DFT results

- CoCu(11-20) surface (R-3m, rhombohedral), 4.9 Å thick film: PBEsol surface energy 2.33 J/m2
- ordered Hf0.5Ti0.5C(110) surface (P4/mmm, tetragonal), 4.5 Å thick film: PBE (remark: doubtful: it includes the strain energy of another functional's geometry) surface energy 1.70 J/m2